Simulation summary

[HSE06 + SOC] CuHg2BSe4 (I-4, No. 82): undoped conductivity over relaxation time (300 K) = 4.9e-06 ×10¹⁸ per Ω m s, undoped conductivity over relaxation time (600 K) = 0.0072 ×10¹⁸ per Ω m s, undoped conductivity over relaxation time (900 K) = 0.11 ×10¹⁸ per Ω m s
[HSE06 + SOC] tungsten diselenide (WSe2) (P-6m2, No. 187): undoped conductivity over relaxation time (600 K) = 7.4e-06 ×10¹⁸ per Ω m s
[r2SCAN + SOC] orthorhombic distrontium silicide (remark: The undoped crystal's own electrons and holes change the coefficient by 10 μV/K or more up to 10¹⁸ per cm³ at 600 K and up to 10¹⁹ at 900 K, and the second set's often at heavier doping and lower temperature too. Those values, of which some even have their sign reversed, hang on the gap, and on giving electrons and holes the same relaxation time. r2SCAN usually makes a gap too narrow): undoped conductivity over relaxation time (c, 300 K) = 4.4e-06 ×10¹⁸ per Ω m s
[r2SCAN + SOC] LiTaO2 (P6_3/mmc, No. 194): undoped conductivity over relaxation time (a, 900 K) = 7e-05 ×10¹⁸ per Ω m s
[r2SCAN + SOC] HgVO3 (P-1, No. 2): undoped conductivity over relaxation time (900 K) = 3e-05 ×10¹⁸ per Ω m s
[r2SCAN + SOC] SrYCuSe2S (Cmcm): undoped conductivity over relaxation time (600 K) = 1e-05 ×10¹⁸ per Ω m s
[HSE06 + SOC] SrB2C2 (I4/mcm, No. 140): undoped conductivity over relaxation time (a, 600 K) = 0.0032 ×10¹⁸ per Ω m s, undoped conductivity over relaxation time (a, 900 K) = 0.094 ×10¹⁸ per Ω m s, undoped conductivity over relaxation time (c, 600 K) = 0.0016 ×10¹⁸ per Ω m s, undoped conductivity over relaxation time (c, 900 K) = 0.048 ×10¹⁸ per Ω m s
[r2SCAN + SOC] Sb4SiTe7 (P-3m1, No. 164) (remark: The undoped crystal's own electrons and holes change the coefficient by 10 μV/K or more up to 10¹⁸ per cm³ at 300 K, up to 10¹⁹ at 600 K and up to 10²⁰ at 900 K, and the second set's often at heavier doping and lower temperature too. Those values hang on the gap, and on giving electrons and holes the same relaxation time. r2SCAN usually makes a gap too narrow. HSE06 gives these bands a gap of 0.08 eV): undoped conductivity over relaxation time (a, 900 K) = 7.1 ×10¹⁸ per Ω m s, undoped conductivity over relaxation time (c, 600 K) = 0.90 ×10¹⁸ per Ω m s
[r2SCAN + SOC] tritin tetroxide (Sn3O4) (P4_2/mbc, No. 135): undoped conductivity over relaxation time (900 K) = 8.5e-05 ×10¹⁸ per Ω m s
[r2SCAN + SOC] Ba6Hf5S16 (I4/mmm) (remark: The undoped crystal's own electrons and holes change the coefficient by 10 μV/K or more up to 10¹⁹ per cm³ at 900 K, and the second set's often at heavier doping and lower temperature too. Those values, of which some even have their sign reversed, hang on the gap, and on giving electrons and holes the same relaxation time. r2SCAN usually makes a gap too narrow. HSE06 gives these bands a gap of 1.32 eV): undoped conductivity over relaxation time (c, 600 K) = 1.4e-05 ×10¹⁸ per Ω m s, undoped conductivity over relaxation time (c, 900 K) = 0.00063 ×10¹⁸ per Ω m s
[HSE06 + SOC] Tl3SbS4 (P-1): undoped conductivity over relaxation time (900 K) = 6.6e-05 ×10¹⁸ per Ω m s
[r2SCAN + SOC] Pb9TiO11 (P4, No. 75): undoped conductivity over relaxation time (a, 900 K) = 5.9e-05 ×10¹⁸ per Ω m s, undoped conductivity over relaxation time (c, 900 K) = 5.9e-05 ×10¹⁸ per Ω m s
[r2SCAN + SOC] SnSb2Te4 (R-3m, No. 166) (remark: The undoped crystal's own electrons and holes change the coefficient by 10 μV/K or more up to 10¹⁸ per cm³ at 300 K, up to 10¹⁹ at 600 K and up to 10²⁰ at 900 K, and the second set's often at heavier doping and lower temperature too. Those values hang on the gap, and on giving electrons and holes the same relaxation time. r2SCAN usually makes a gap too narrow. HSE06 gives these bands a gap of 0.12 eV): undoped conductivity over relaxation time (300 K) = 0.25 ×10¹⁸ per Ω m s, undoped conductivity over relaxation time (600 K) = 1.6 ×10¹⁸ per Ω m s, undoped conductivity over relaxation time (900 K) = 4.8 ×10¹⁸ per Ω m s
[HSE06 + SOC] Sr3BN3 (P4/mmm, No. 123): undoped conductivity over relaxation time (600 K) = 1.9e-05 ×10¹⁸ per Ω m s
[HSE06 + SOC] Sr3In2P4 (Pnnm, No. 58): undoped conductivity over relaxation time (a, 600 K) = 6.2e-06 ×10¹⁸ per Ω m s, undoped conductivity over relaxation time (b, 600 K) = 4.7e-06 ×10¹⁸ per Ω m s, undoped conductivity over relaxation time (c, 600 K) = 1.3e-05 ×10¹⁸ per Ω m s
[HSE06 + SOC] BaHfOS2 (P4/mmm, No. 123): undoped conductivity over relaxation time (a, 900 K) = 3.5e-05 ×10¹⁸ per Ω m s, undoped conductivity over relaxation time (c, 900 K) = 5.6e-06 ×10¹⁸ per Ω m s
[r2SCAN + SOC] Bi2Sn5S8 (P-3m1, No. 164) (remark: The undoped crystal's own electrons and holes change the coefficient by 10 μV/K or more up to 10²⁰ per cm³ at 300 K, up to 10²⁰ at 600 K and up to 10²⁰ at 900 K, and the second set's often at heavier doping and lower temperature too. Those values hang on the overlap, and on giving electrons and holes the same relaxation time. r2SCAN can close a real gap. HSE06 gives these bands no gap): undoped conductivity over relaxation time (c, 300 K) = 5.1 ×10¹⁸ per Ω m s, undoped conductivity over relaxation time (c, 600 K) = 4.0 ×10¹⁸ per Ω m s, undoped conductivity over relaxation time (c, 900 K) = 3.4 ×10¹⁸ per Ω m s
[HSE06 + SOC] CuIn2AsS2 (I-4m2, No. 119): undoped conductivity over relaxation time (a, 600 K) = 0.011 ×10¹⁸ per Ω m s, undoped conductivity over relaxation time (a, 900 K) = 0.15 ×10¹⁸ per Ω m s, undoped conductivity over relaxation time (c, 600 K) = 0.012 ×10¹⁸ per Ω m s, undoped conductivity over relaxation time (c, 900 K) = 0.17 ×10¹⁸ per Ω m s
[HSE06 + SOC] Ge2As2Se5 (P-3m1): undoped conductivity over relaxation time (300 K) = 9.9e-06 ×10¹⁸ per Ω m s
[HSE06 + SOC] La3Ta2N5Se2 (I4/mmm, No. 139): undoped conductivity over relaxation time (300 K) = 2.1e-06 ×10¹⁸ per Ω m s
[HSE06 + SOC] Hf2N2Se (P6_3/mmc, No. 194): undoped conductivity over relaxation time (600 K) = 5.7e-06 ×10¹⁸ per Ω m s
[HSE06 + SOC] Sr2BiGaO6 (I4/m): undoped conductivity over relaxation time (a, 900 K) = 0.00017 ×10¹⁸ per Ω m s, undoped conductivity over relaxation time (c, 900 K) = 0.00022 ×10¹⁸ per Ω m s
[r2SCAN + SOC] PtSi3P2 (P1, No. 1) (remark: The undoped crystal's own electrons and holes change the coefficient by 10 μV/K or more up to 10¹⁹ per cm³ at 900 K, and the second set's often at heavier doping and lower temperature too. Those values hang on the gap, and on giving electrons and holes the same relaxation time. r2SCAN usually makes a gap too narrow. HSE06 gives these bands a gap of 1.00 eV): undoped conductivity over relaxation time (third, 300 K) = 7.9e-07 ×10¹⁸ per Ω m s
[r2SCAN + SOC] Bi3InS6 (R3m, No. 160) (remark: The undoped crystal's own electrons and holes change the coefficient by 10 μV/K or more up to 10¹⁸ per cm³ at 600 K and up to 10¹⁹ at 900 K, and the second set's often at heavier doping and lower temperature too. Those values, of which some even have their sign reversed, hang on the gap, and on giving electrons and holes the same relaxation time. r2SCAN usually makes a gap too narrow. HSE06 gives these bands a gap of 0.81 eV): undoped conductivity over relaxation time (c, 300 K) = 6.1e-06 ×10¹⁸ per Ω m s, undoped conductivity over relaxation time (c, 600 K) = 0.0031 ×10¹⁸ per Ω m s, undoped conductivity over relaxation time (c, 900 K) = 0.026 ×10¹⁸ per Ω m s
[r2SCAN + SOC] Sr5Ge2N6 (C2/c, No. 15): undoped conductivity over relaxation time (900 K) = 7.9e-05 ×10¹⁸ per Ω m s
[r2SCAN + SOC] Ag4CdGe2S7 (Cc) (remark: The undoped crystal's own electrons and holes change the coefficient by 10 μV/K or more up to 10¹⁸ per cm³ at 900 K, and the second set's often at heavier doping and lower temperature too. Those values hang on the gap, and on giving electrons and holes the same relaxation time. r2SCAN usually makes a gap too narrow. HSE06 gives these bands a gap of 1.85 eV): undoped conductivity over relaxation time (600 K) = 0.00012 ×10¹⁸ per Ω m s
[HSE06 + SOC] Bi2Sn3Se6 (R-3m, No. 166): undoped conductivity over relaxation time (c, 300 K) = 0.52 ×10¹⁸ per Ω m s, undoped conductivity over relaxation time (c, 600 K) = 1.9 ×10¹⁸ per Ω m s, undoped conductivity over relaxation time (c, 900 K) = 3.1 ×10¹⁸ per Ω m s
[HSE06 + SOC] WMo2Te6 (P3m1, No. 156): undoped conductivity over relaxation time (c, 600 K) = 0.00026 ×10¹⁸ per Ω m s, undoped conductivity over relaxation time (c, 900 K) = 0.0061 ×10¹⁸ per Ω m s
[r2SCAN + SOC] W3MoSe6S2 (P3m1) (remark: The undoped crystal's own electrons and holes change the coefficient by 10 μV/K or more up to 10¹⁸ per cm³ at 600 K and up to 10¹⁹ at 900 K, and the second set's often at heavier doping and lower temperature too. Those values, of which some even have their sign reversed, hang on the gap, and on giving electrons and holes the same relaxation time. r2SCAN usually makes a gap too narrow. HSE06 gives these bands a gap of 0.78 eV): undoped conductivity over relaxation time (c, 300 K) = 1.3e-06 ×10¹⁸ per Ω m s, undoped conductivity over relaxation time (c, 600 K) = 0.00067 ×10¹⁸ per Ω m s, undoped conductivity over relaxation time (c, 900 K) = 0.0096 ×10¹⁸ per Ω m s
[r2SCAN + SOC] SrInAsO (P63mc): undoped conductivity over relaxation time (a, 600 K) = 1.2e-05 ×10¹⁸ per Ω m s, undoped conductivity over relaxation time (c, 600 K) = 3.4e-06 ×10¹⁸ per Ω m s
[r2SCAN + SOC] YSe2 (P21/c) (remark: The undoped crystal's own electrons and holes change the coefficient by 10 μV/K or more up to 10¹⁹ per cm³ at 600 K and up to 10¹⁹ at 900 K, and the second set's often at heavier doping and lower temperature too. Those values hang on the gap, and on giving electrons and holes the same relaxation time. r2SCAN usually makes a gap too narrow. HSE06 gives these bands a gap of 0.54 eV): undoped conductivity over relaxation time (300 K) = 0.021 ×10¹⁸ per Ω m s
[r2SCAN + SOC] ZnTaO3 (P-1, No. 2): undoped conductivity over relaxation time (best conducting, 900 K) = 5e-05 ×10¹⁸ per Ω m s, undoped conductivity over relaxation time (second, 900 K) = 2.7e-05 ×10¹⁸ per Ω m s, undoped conductivity over relaxation time (third, 900 K) = 8.6e-07 ×10¹⁸ per Ω m s